Ni2As2O7 (space group C2/m), at 15 GPa
functional: PBEsol0
total magnetic moment per atom: 0.36 μB per atom

orthorhombic CN$_2$Nb$_2$W (space group Amm2, no. 38), shear strain of +4.5% between the [010] and [001] directions
functional: rev-vdW-DF2
N(E) within ~0.2 eV of E$_F$: 0.173 states/eV per atom

orthorhombic BeMg$_4$Se$_2$Te$_3$ (space group Imm2, no. 44)
functional: TASK
remark: doubtful
reciprocal of the direction-averaged inverse hole effective mass: 0.676 m₀

trigonal ordered Cd$_{0.5}$Hg$_{0.5}$MnTe$_2$ (space group P3m1, no. 156), at the lattice parameters of CdHgZn$_2$Te$_4$
functional: AM05
N(E) within ~0.2 eV of E$_F$: 0.207 states/eV per atom
spin polarization around the Fermi energy: -79.57 %
max. atomic spin moment m$_s$: 4.295 μ_B

monoclinic CaO$_3$Pb (space group C2/m, no. 12)
functional: r²SCAN
ΔE$_f$: -1.88 eV/atom

rhombohedral CsSe$_2$Y (space group R3m, no. 160)
functional: GGA-PBEsol
lowest zone-center optical phonon frequency (negative if imaginary): 57.09 cm^-1

tetragonal LaLuO$_8$V$_2$ (space group I$\bar{4}$m2, no. 119), (001)-plane biaxial strain: +1%
functional: r²SCAN
average volume per atom: 14.2 Å3/atom

CsHgInF6 (space group P312)
functional: PET-MAD-S 1.6 (machine-learned potential)
lowest zone-center optical phonon frequency (negative if imaginary): 46.58 cm^-1

CaCdRuZn3 (space group R3m)
functional: vdW-DF-cx
N(E) within ~0.4 eV of E$_F$: 0.389 states/eV per atom

KTlPb2Cl6 (space group R3)
functional: LAK
computed min. direct gap: 3.689 eV

TaAl3 (space group Pm-3m)
functional: rev-vdW-DF2
ΔE$_f$: -0.15 eV/atom
experiment: TaAl3 (I4/mmm): formation enthalpy = -26.1 kcal/mol (298 K)

rhombohedral Cl$_3$Sn (space group R$\bar{3}$, no. 148)
functional: HSE06+D3
average volume per atom: 37.4 Å3/atom